- orthorhombic perovskite sodium magnesium hydride: HSE06 HSE06 Raman efficiency of the most intense line above 50 cm⁻¹ 36.9 10⁻⁹ per cm and steradian, HSE06 Raman efficiency summed over all non-longitudinal modes above 50 cm⁻¹ 129.2 10⁻⁹ per cm and steradian, fraction of the total integrated Raman intensity in the strongest peak (HSE06) 29 %, HSE06 maximum zone-center phonon frequency without the non-analytical term correction 1485 cm-1
- Ba2ZnS2F2 in P-4m2: HSE06 HSE06 Raman efficiency of the most intense line above 50 cm⁻¹ 33.1 10⁻⁹ per cm and steradian, HSE06 Raman efficiency summed over all non-longitudinal modes above 50 cm⁻¹ 171.4 10⁻⁹ per cm and steradian, fraction of the total integrated Raman intensity in the strongest peak (HSE06) 19 %, HSE06 maximum zone-center phonon frequency without the non-analytical term correction 320 cm-1
- SrGe2O5 in P-1: HSE06 HSE06 Raman efficiency of the most intense line above 50 cm⁻¹ 57.6 10⁻⁹ per cm and steradian, HSE06 Raman efficiency summed over all non-longitudinal modes above 50 cm⁻¹ 244.7 10⁻⁹ per cm and steradian, fraction of the total integrated Raman intensity in the strongest peak (HSE06) 24 %, HSE06 maximum zone-center phonon frequency without the non-analytical term correction 864 cm-1